{"formula": "bare Ru(10-10)", "case": "reaction MoCl5 → MoCl4* + Cl* at a full inhibitor layer of aniline (bound by aniline → C6H6N* + ½ H2; 3.3 per nm²), less one molecule per cell,, 0.92 nm² cell, gas at 10 Pa", "xc": "transition-state theory on r2SCAN+rVV10", "remark": "not checked against measurements; its electronic state is in doubt; r2SCAN+rVV10's magnetism here may be an artefact; the inhibitors move aside, over an unknown barrier; the product can fall back, so it assumes a further step that takes 1 s; with estimated vibrations", "log₁₀ of the net reaction rate per surface site (s⁻¹) at 250 °C, side reactions ignored": -3.4, "log₁₀ of the net reaction rate per surface site (s⁻¹) at 400 °C, side reactions ignored": -2.6, "log₁₀ of the net reaction rate per surface site (s⁻¹) at 550 °C, side reactions ignored": -2.2}
{"formula": "pristine W(110)", "case": "reaction Si(OH)(OtBu)3 → Si(OtBu)3* + OH* (Si(OH)(OtBu)3 = tris(tert-butoxy)(hydroxy)silane) at a full inhibitor layer of aniline (bound by aniline → C6H6N* + ½ H2; 2.7 per nm²), in-plane cell area 1.48 nm², pressure of the gas 10 Pa", "xc": "transition-state theory on r2SCAN+rVV10", "remark": "not checked against measurements; from a constrained structure, not a true saddle; with estimated vibrations", "log10 of the first-order rate constant for reaction of the adsorbed species, in s⁻¹, at 250 °C": -4.1}
{"formula": "amorphous SiO2 with 4.1 OH per nm², carrying the product of O-H* + Ru(acac)2(CO)2 → O-Ru(acac)(CO)2* + Hacac", "case": "reaction Ru(acac)(CO)2* + H2 → RuH(CO)2* + Hacac, lateral cell area: 1.45 nm²", "xc": "optB88-vdW//r2SCAN+rVV10", "remark": "not checked against measurements; one patch of a glass that a learned potential made; the precursor's own reaction is doubtful; the slab has a lower form", "transition-state energy relative to the adsorbed state [eV]": 0.87, "energy of the transition state with respect to the separated reactants [eV]": 0.21, "ΔE_rxn (separated reactants → adsorbed products) [eV]": -0.81, "reaction energy from the separated reactants to the separated products [eV]": 0.94, "energy of the separated products relative to the separated reactants, with surface annealing [eV]": 0.79, "desorption energy of the gaseous by-product [eV]": 1.74}
{"formula": "pristine (100) surface of TiN", "case": "bis(cyclopentadienyl)nickel adsorbed on a full inhibitor layer of aniline (bound by aniline → C6H6N* + ½ H2; 4.5 per nm²), in-plane cell area 1.78 nm², pressure of the gas 10 Pa", "xc": "transition-state theory on r2SCAN+rVV10", "remark": "not checked against measurements; its electronic state is in doubt; with estimated vibrations", "log10(θ) at adsorption-desorption equilibrium for the intact molecule, 250 °C, reactions ignored": -8.8}
{"formula": "amorphous HfO2 with 6.7 OH per nm²", "case": "reaction ZnEt2 → ZnEt* + Et* (ZnEt2 = diethylzinc), 1.19 nm² cell, gas at 10 Pa", "xc": "transition-state theory on rev-vdW-DF2//r2SCAN+rVV10", "remark": "this method missed its lab check on sticking probabilities; one patch of a glass that a learned potential made; the product can fall back, so it assumes a further step that takes 1 s; with estimated vibrations", "log₁₀ of the net reaction rate per surface site (s⁻¹) at 150 °C, side reactions ignored": -10.4, "log₁₀ of the net reaction rate per surface site (s⁻¹) at 250 °C, side reactions ignored": -11.1, "log₁₀ of the net reaction rate per surface site (s⁻¹) at 350 °C, side reactions ignored": -11.7, "log₁₀ of the net reaction rate per surface site (s⁻¹) at 450 °C, side reactions ignored": -12.0}
{"formula": "pristine Cu(111)", "case": "reaction HfCp2Me2 → HfC11H13* + CH3* (HfCp2Me2 = bis(cyclopentadienyl)dimethylhafnium) at a full inhibitor layer of pyridine (bound by pyridine → C5H4N* + ½ H2; 4.7 per nm²), less one molecule per cell,, in-plane cell area 1.48 nm², pressure of the gas 10 Pa", "xc": "transition-state theory on optB88-vdW//r2SCAN+rVV10", "remark": "not checked against measurements; a surface atom is drawn up, over an unknown barrier; from a constrained structure, not a true saddle; with estimated vibrations", "log10 of the first-order rate constant for reaction of the adsorbed species, in s⁻¹, at 250 °C": -24.4}
{"formula": "Al2O3 (amorphous, 7.2 surface F per nm²)", "case": "reaction Ru(tmm)(CO)3 → Ru(tmm)(CO)2* + CO (Ru(tmm)(CO)3 = tricarbonyl(trimethylenemethane)ruthenium) at a full inhibitor layer of (dimethylamino)trimethylsilane (bound by SiMe3(NMe2) → SiMe3(NMe2)*; 0.9 per nm²), in-plane cell area 1.11 nm², pressure of the gas 10 Pa", "xc": "transition-state theory on HSE06-D3(BJ)//r2SCAN+rVV10", "remark": "not checked against measurements; one patch of a glass that a learned potential made; the slab has a lower form; with estimated vibrations", "Arrhenius activation energy of the reaction from the adsorbed state at 250 °C [eV]": 1.83, "log10 of the first-order rate constant for reaction of the adsorbed species, in s⁻¹, at 250 °C": -3.7, "log10 kr (reverse reaction, kr in s⁻¹) at 250 °C": 12.1, "log10 of the fraction of impinging molecules that react at 250 °C": -13.6}